| crystal | theory | remark | result |
|---|---|---|---|
| film of Ir3Ta on amorphous HfO2 | r²SCAN | a learned potential made the glass | work function Φ of the detached electrode 4.593 eV; work of separation with slabs frozen at the interface geometry 2.477 J m⁻² |
| film of Ta3Ni on amorphous HfO2 | r²SCAN | a learned potential made the glass | work function Φ of the detached electrode 4.051 eV; work of separation with slabs frozen at the interface geometry 3.333 J m⁻² |
| PtTi on amorphous Al2O3 | r²SCAN | a learned potential made the glass | work function Φ of the detached electrode 3.648 eV; work of separation with slabs frozen at the interface geometry 2.594 J m⁻² |
| Ni3Cu on amorphous HfO2 | r²SCAN | a learned potential made the glass | work function Φ of the detached electrode 4.290 eV; work of separation with slabs frozen at the interface geometry 1.810 J m⁻² |
| film of crystalline Zr3Mo on amorphous Al2O3, interfacial oxygen 7 nm⁻² | r²SCAN | a learned potential made the glass | work function Φ of the detached electrode 3.346 eV; work of separation with slabs frozen at the interface geometry 2.560 J m⁻² |
| film of Pt3Be on amorphous Al2O3 | r²SCAN | a learned potential made the glass | work function Φ of the detached electrode 5.078 eV; work of separation with slabs frozen at the interface geometry 1.617 J m⁻² |
| film of largely disordered Mo3La on amorphous HfSiO4, interfacial oxygen 2 nm⁻² | r²SCAN | a learned potential made the glass | work function Φ of the detached electrode 2.802 eV; work of separation with slabs frozen at the interface geometry 3.567 J m⁻² |
| crystalline Ti3HfC4 on amorphous HfO2 with 4.5 O/nm² between them | r²SCAN | a learned potential made the glass | work function Φ of the detached electrode 4.961 eV |
| film of crystalline NbN on amorphous Al2O3, interfacial oxygen 4.5 nm⁻² | r²SCAN | a learned potential made the glass | work function Φ of the detached electrode 5.991 eV |
| crystalline MoZrN2 on amorphous ZrO2 with 7 O/nm² between them | r²SCAN | a learned potential made the glass | work function Φ of the detached electrode 5.346 eV |
| film of crystalline Nb3HfN4 on amorphous HfO2, interfacial oxygen 7 nm⁻² | r²SCAN | a learned potential made the glass | work function Φ of the detached electrode 6.103 eV |
| film of crystalline Hf3AlN4 on amorphous ZrO2, interfacial oxygen 4.5 nm⁻² | r²SCAN | a learned potential made the glass | work function Φ of the detached electrode 5.359 eV |
| crystalline MoTiN2 on amorphous HfSiO4 with 2 O/nm² between them | r²SCAN | a learned potential made the glass | work function Φ of the detached electrode 4.474 eV; work of separation with slabs frozen at the interface geometry 1.750 J m⁻² |
| film of crystalline Hf3ZrC4 on amorphous Al2O3, interfacial oxygen 7 nm⁻² | r²SCAN | a learned potential made the glass | work function Φ of the detached electrode 4.685 eV |
| film of crystalline MoTiC2 on amorphous HfSiO4 | r²SCAN | a learned potential made the glass | work function Φ of the detached electrode 3.931 eV; work of separation with slabs frozen at the interface geometry 0.872 J m⁻² |
| film of largely disordered CdV on amorphous HfO2, interfacial oxygen 2 nm⁻² | r²SCAN | a learned potential made the glass | work function Φ of the detached electrode 4.545 eV; work of separation with slabs frozen at the interface geometry 2.426 J m⁻² |